compound & symmetry & case & functional & remark & result \\
\hline
amorphous InGaZnO4 of low density (5.24 g/cm³) & - & In atom (neighbours O at 2.13, 2.13, 2.14, 2.15, 2.34 and 2.35 Å; nearest metal Zn at 2.97 Å; 4.88 Å from the defect) at an O vacancy (charge +1; the missing O was bonded to 2 Ga and 1 Zn; nearest metals Ga at 1.8 Å, Zn at 2.1 Å, Ga at 2.5 Å, In at 3.4 Å and In at 3.7 Å) & r²SCAN & a learned potential made the glass; this form is never the stable one in HSE06 & net s spin on the atom (in its PAW sphere) 0.002 electrons; net p spin on the atom (in its PAW sphere) 0.001 electrons; net d spin on the atom (in its PAW sphere) 0.000 electrons \\
isolated Cu_ad on Ru(0001) (biaxial tension, ε = 3%) & - & - & RPBE & not checked against measurements & hopping diffusion barrier in the easiest direction 0.119 eV \\
α-quartz SiO$_{2}$ & - & $\mathrm{Pt_{Si}}$ defect, charge +1, spin 1/2, about C2 symmetry, nucleus: O with 1 Si at 1.68 Å and 1 Pt at 1.88 Å, 1.88 Å from the atom with the most spin, mean of 2 alike & r2SCAN on HSE06 geometries & the ground state is unsure & quadrupole coupling eQVzz/h of ¹⁷O -9.96 MHz; net spin on the atom (in its Voronoi cell) 0.192 electrons \\
HfO$_{2}$ & Pca2$_{1}$, orthorhombic & $\mathrm{N_{O}}$–$\mathrm{V_{O}}$ center, in its lowest form at each charge & r²SCAN & its two charges lie on unlike sites or axes; not checked against measurements & transition level above valence band (0/-1) 3.37 eV; pressure coefficient of the transition level's height above the valence band (0/-1) -1 meV/GPa; pressure coefficient of the transition level's depth below the conduction band (0/-1) 12 meV/GPa \\